Computed values

Calculations on Al2O3 (amorphous, initially bare) after O → S substitution at 14.4 nm⁻² (1.11 nm² surface cell) with rev-vdW-DF2//r2SCAN+rVV10 (remark: a rebuilt layer, which a real surface needn't reach; one patch of a glass that a learned potential made; the slab may be too thin) yield a vacuum potential energy step change from the unmodified surface, relative to the deep-slab potential of 1.04 eV.
With RPBE//r2SCAN+rVV10, we obtain for AlN(10-10) terminated by one F per top Al and one H per top N, with 1.1 N/nm² substituted by 3 F apiece (0.93 nm² surface cell) (remark: a rebuilt layer, which a real surface needn't reach) a vacuum potential energy step change from the unmodified surface, relative to the deep-slab potential of 0.29 eV.
Calculations on initially bare tetragonal SrTiO3(001), TiO2-ended, after replacing 9.9 O per nm² by S (1.21 nm² cell) with HSE06//r2SCAN+rVV10 (remark: a rebuilt layer, which a real surface needn't reach) yield a vacuum potential energy step change from the unmodified surface, relative to the deep-slab potential of 0.95 eV.
Calculations on a restructured bare (010)-oriented beta-Ga2O3 surface after exchanging 7.3 × 10¹⁴ O atoms/cm² for 2 F apiece (1.37 nm² surface cell) with HSE06//r2SCAN+rVV10 (remark: a rebuilt layer, which a real surface needn't reach) yield a vacuum potential energy step change from the unmodified surface, relative to the deep-slab potential of 0.79 eV.
Calculations on a rearranged m-ZrO2(001) slab with HBr adsorbed on the bare surface at an areal density of 8.4 nm⁻² (1.07 nm² surface cell) with RPBE//r2SCAN+rVV10 (remark: a rebuilt layer, which a real surface needn't reach) yield a vacuum potential energy step change from the unmodified surface, relative to the deep-slab potential of 0.54 eV.
With HSE06//r2SCAN+rVV10, we obtain for an otherwise bare Y2O3(111) slab in the bixbyite structure carrying 3.1 adsorbed HBr per nm² (1.94 nm² surface cell) (remark: a rebuilt layer, which a real surface needn't reach) a vacuum potential energy step change from the unmodified surface, relative to the deep-slab potential of 0.45 eV.
With RPBE//r2SCAN+rVV10, we obtain for β-Si3N4(10-10) with 4.5 NH2 and 4.5 NH per nm², after replacing 4.5 NH2 per nm² by Cl (1.32 nm² surface cell) a vacuum potential energy step change from the unmodified surface, relative to the deep-slab potential of 1.58 eV.
With HSE06//r2SCAN+rVV10, we obtain for the GaN(0001) surface precovered with 3/4 ML NH2 and 1/4 ML NH3 atop Ga, with 5.7 HF per nm² then adsorbed (1.05 nm² surface cell) (remark: the polar slab has an unscreened field) a vacuum potential energy step change from the unmodified surface, relative to the deep-slab potential of 0.43 eV.